According to PBEsol on rescaled r2SCAN geometries (VASP), the He interstitial at the (4,4) quadruple Shockley stacking fault on the (0001) plane of SiC (P63mc, #186) (4H, Zhdanov indices toward the Si-face, defect charge 0, vs. its minimum-energy bulk position) (remark: not checked against measurements) has an E_site (0.1 Å from the fault midplane toward the anion face, neighbors: 3 Si + 3 C) of -0.004 eV.

At the PBEsol on rescaled r2SCAN geometries (VASP) level, Bi on Ge's site at the intrinsic stacking fault on (111) in Ge (Fd-3m) (charge 0, with its carrier, as in a heavily doped crystal, relative to its site in the bulk) (remark: not checked against measurements) shows a segregation energy in a hexagonally stacked layer 0.4 Å from the fault centre of -0.077 eV and a segregation energy in a hexagonally stacked layer 2.9 Å from the fault centre of -0.053 eV.

According to HSE06 on r2SCAN geometries (VASP), Si-site Te substitution at the I3 (T2) fault lying in the (0001) plane of Si (P63/mmc, #194) (0 charge state, referenced to the corresponding site in the bulk) (remark: not checked against measurements) has a segregation energy in a hexagonally stacked layer 1.2 Å from the fault centre of 0.090 eV and a segregation energy in a cubic-stacked layer 2.0 Å from the fault centre of -0.022 eV.